Crystal	Space group	Case	Method	Nearest-neighbor distance of Fe in the bulk [Å]	Löwdin charge of Fe in the bulk [e]	Hirshfeld μ(Fe), bulk site [Bohr magnetons]
W	No. 229	Fe on W's site at the 1/2⟨111⟩ 71° mixed dislocation, b = 1/2⟨111⟩, line direction ⟨111⟩, slip plane (110), defect spacing of 8.2 Å along the line	PBEsol	2.71	0.52	2.21